According to HSE06 hybrid DFT, PtPd₄(1 1 0) [I4/m] (thickness t = 13.0 Å) has a DOS near EF (about ±0.2 eV) of 1.175 states/eV per atom.
At the GGA-PBEsol level, BaYPt₂P₂(11-20) [P-3m1] (thickness t = 10.3 Å) shows a DOS near EF (about ±0.2 eV) of 0.502 states/eV per atom.
At the AM05 level, SrAuGa₂Sn [Imm2] (remark: doubtful: it includes the strain energy of another functional's geometry) shows a formation energy from the elements of -0.52 eV atom⁻¹.
According to HSE06 hybrid DFT, the neutral tellurium vacancy (site 1 of 2) in Cd₂Hg₂SeTe₃ [Pmm2] (32-site supercell) has a calculated maximum gap around the Fermi energy of 1.257 eV and a calculated gap between the highest occupied and lowest unoccupied levels of 1.257 eV.
At the r2SCAN meta-GGA level, VAgGa [P4/nmm] shows a DOS near EF (about ±0.4 eV) of 0.454 states/eV per atom.
According to r2SCAN+rVV10, the neutral copper vacancy (site 3 of 5) in NiCu₅ [Amm2] (36-site supercell) has a DOS near EF (about ±0.4 eV) of 0.495 states/eV per atom.
According to TM, the (010) surface of BeHgS2 [Pmn21] (22.9 Å film) has a calculated band-gap energy of 1.27 eV.
At the MACE-MPA-0 (machine-learned potential) level, the neutral scandium vacancy (13-fold site) in Sc₅Pd₄Ge₆ [C2/m] (supercell size: 30 atoms, reference: pure elements) shows a formation energy of 2.85 eV.
According to HSE06 hybrid DFT, CoPt₂Rh₁₂ [I4/m] has a DOS near EF (about ±0.4 eV) of 0.831 states/eV per atom, a spin polarisation of the electronic states near the Fermi level of 2.93 %, a highest spin moment of any atom of 2.499 Bohr magnetons and an energy of mixing ΔE_mix (reference states: PtRh₄ and CoRh₄, both in space group I4/m) of -14.53 meV atom⁻¹.
At the GGA-PBEsol level, ordered In₀.₈Ga₀.₂As(1 0 0) [I-4] (thickness t = 19.0 Å) shows a calculated band-gap energy of 0.71 eV. When In0.8Ga0.2As (alloy, F-43m) is measured, the band gap is 0.51 eV (film, 300 K, direct, epitaxial single crystal on (100) GaAs, n = 1e17 to 1e18 cm-3, electroreflectance).
At the r2SCAN meta-GGA level, the neutral chromium vacancy in Nb₂CrMn [P4/mmm] (32-site supercell) shows a mean outward NN displacement Δr around the defect of -0.054 Å and a greatest distance moved by any host atom of 0.054 Å.
At the HSE06 hybrid DFT level, a sulfur-for-oxygen substitution (2-fold site) in Ba₃As₂O₈ [R-3m] (on 1 of 16 sublattice sites) shows a calculated maximum gap around the Fermi energy of 5.167 eV and a calculated gap between the highest occupied and lowest unoccupied levels of 5.167 eV.
At the AM05 level, the neutral silicon vacancy (site 3 of 3) in SiC [Imm2] (30-site supercell) shows a DOS near EF (about ±0.4 eV) of 0.151 states/eV per atom.
According to TM, Nb₈Rh(1 1 0) [I4/mmm] (thickness t = 6.8 Å) has a work function Φ of 4.68 eV.
According to SevenNet-0 (machine-learned potential), a neutral H interstitial in 1T-CrTe2 [P-3m1] (27-atom cell, Cr-rich) (remark: doubtful: it includes the strain energy of another functional's geometry) has a formation energy of 0.65 eV.
At the r2SCAN meta-GGA level, a neutral nickel antisite on the cobalt site (site 1 of 3) in La₂Co₃NiSi₄ [P-4m2] (30-site supercell) shows a DOS near EF (about ±0.4 eV) of 0.577 states/eV per atom, a spin polarisation of the electronic states near the Fermi level of 13.31 %, a total magnetization of the cell of 9.059 Bohr magnetons and a highest spin moment of any atom of 1.221 Bohr magnetons.
At the GGA-PBEsol level, ScNiCu [I4mm] shows a DOS near EF (about ±0.4 eV) of 0.702 states/eV per atom.
At the HSE06 hybrid DFT level, BaAgBiTe3 [P21/m] shows a unit cell dimension a of 9.365 Å, a b lattice parameter of 4.565 Å, a lattice constant c of 10.05 Å and a ∠(a, c) of the conventional cell of 103.7 deg.
At the r2SCAN meta-GGA level, Cu₆Al(11-20) [R-3m] (thickness t = 5.2 Å) shows a surface energy σ of 1.63 J/m².
At the GGA-PBEsol level, In₂Al₂PSbAs₂ [Cmm2] shows a formation energy from the elements of -0.23 eV atom⁻¹.
According to PET-OMat-S (machine-learned potential), Ir substituting for Sn in Ta3Sn [Pm-3n] (1 in 8) has a substitution energy of -1.44 eV.
At the MACE-MPA-0 (machine-learned potential) level, a neutral Mo vacancy in WMoCuAl5 [P4/mmm] (32-atom cell, from the pure elements) shows a formation energy of 1.31 eV.
According to DFT-LDA, Rb₂Au₂SeTe [Amm2] has a CBM effective mass of 0.53 m_0.
At the HSE06 hybrid DFT level, the neutral oxygen vacancy (site 4 of 8) in Cd₄Sn₅GeO₁₆ [P-1] (52-site supercell) shows a calculated maximum gap around the Fermi energy of 1.887 eV and a calculated gap between the highest occupied and lowest unoccupied levels of 1.887 eV.
At the GGA-PBEsol level, Zr₂Sn(1 0 1) [I4/mcm] (thickness t = 8.7 Å) shows a surface energy σ of 1.64 J/m².
According to GGA-PBEsol, L10 CoNi(1 1 0) (thickness t = 10.3 Å) has a surface energy σ of 2.79 J/m².
According to PBEsol+DMFT, Ag substituting for Au in Mn2AuS4 [Fd-3m] (1 in 4) has a largest local d moment surviving at long times in the paramagnet of 2.684 Bohr magnetons and a largest unscreened (instantaneous) d-shell local moment of 3.018 Bohr magnetons.
According to GGA-PBEsol, FeIr₂(11-20) [P-3m1] (thickness t = 6.7 Å) has a magnetic moment of 0.85 μB per atom.
At the HSE06 hybrid DFT level, MgCdZn4O6 [Pm] shows a unit cell dimension a of 5.687 Å, a b lattice parameter of 3.281 Å and a lattice constant c of 8.083 Å.
At the DFT-LDA level, Y₃Cu₂Al(1 1 0) [P4/mmm] (thickness t = 9.7 Å) shows a calculated band-gap energy of 0.00 eV.
According to HISS, SrMgAg₅(1 0 0) [I-4m2] (thickness t = 10.8 Å) (remark: doubtful: it includes the strain energy of another functional's geometry) has a surface energy σ of 0.84 J/m².
At the SOGGA level, a manganese-for-iron substitution in Fe₂CoPt₃Ni₂ [Pmmm] (on 1 of 8 sublattice sites) shows a DOS near EF (about ±0.4 eV) of 0.818 states/eV per atom, a spin polarisation of the electronic states near the Fermi level of -30.66 %, a total magnetization of the cell of 41.98 Bohr magnetons and a highest spin moment of any atom of 3.480 Bohr magnetons.